Al2SbAs [P-4m2], Se(Sb) center, an ordered alloy
functional: DD-RSH-CAM + a hydrogenic model with r2SCAN's band mass
remark: spin-orbit coupling matters here, and is left out; this method missed its lab check
trap level Et − Ev (+/0): 1.40 eV
trap depth Ec − Et (+/0): 0.02 eV

MgZnO2 [Pmc21], H(O) center, an ordered alloy, on the 2a site with 2 Mg + 2 Zn neighbours at a mean 1.98 Å
functional: HSE06 + a hydrogenic model with r2SCAN's band mass
remark: the host's gap may be too narrow; this method missed its lab check
trap level Et − Ev (+/0): 3.78 eV
trap depth Ec − Et (+/0): 0.08 eV

w-AlN, Hf(Al)-Ga(Al), in its lowest form at each charge
functional: DD-r2SCAN
remark: its two charges lie on unlike sites or axes; not checked against measurements
trap level Et − Ev (0/-): 5.73 eV
linear pressure coefficient of ε(0/-1) − E_VBM: 30 meV/GPa
rate of change with pressure of EC − ET for the (0/-1) level: 14 meV/GPa

Ge4Se3S [P-1], I(Se) center, an ordered alloy, on the 2i site with 3 Ge neighbours at a mean 2.57 Å
functional: HSE06 hybrid DFT
remark: this method missed its lab check
trap level Et − Ev (+/-): 1.33 eV
trap depth Ec − Et (+/-): 0.14 eV